Compound & Symmetry & Case & Method & Result \\
\hline
LiSr3CeMgCd4As7 & R3m & - & r²SCAN & volume per atom 25.4 Å^3/atom \\
MgAu2O4 & I41/a & (121) surface & r²SCAN & work function Φ 6.36 eV \\
Zr$_6$TiN$_6$H$_2$ & R$\bar{3}$m, rhombohedral & - & r²SCAN & volume per atom 11.1 Å^3/atom \\
Hf$_3$TeSe$_5$ & P31m, trigonal & - & r²SCAN, of the electrons alone, at long wavelengths & birefringence 1.072; optical refractive index 3.162 \\
Cu$_2$V$_6$O$_{15}$ & P$\bar{1}$, triclinic & - & r²SCAN & formation energy from the elements -2.29 eV per atom \\
As$_2$O$_2$S & P2$_1$/c, monoclinic & (010) facet & r²SCAN+rVV10 & VBM depth below vacuum 6.15 eV \\
Li$_2$WSiN$_4$ & I$\bar{4}$, tetragonal & temperature: 300 & Boltzmann equation in r²SCAN & average κ$_L$ (r2SCAN, 300 K) 15.2 W/mK; lattice thermal conductivity along the least conductive direction at 300 K (BTE, r2SCAN) 13.00 W/mK; ratio of maximum to minimum directional lattice thermal conductivity at 300 K from the Boltzmann transport equation with the r2SCAN functional 1.52; average phonon broadening relative to mode frequency at 300 K from the BTE with the r2SCAN functional 1.01 %; r2SCAN BTE coherent share of κ$_{lat}$ at 300 K 1.13 % \\
YThB$_5$ & P2$_1$/c, monoclinic & (100) facet & r²SCAN & work function Φ 4.63 eV \\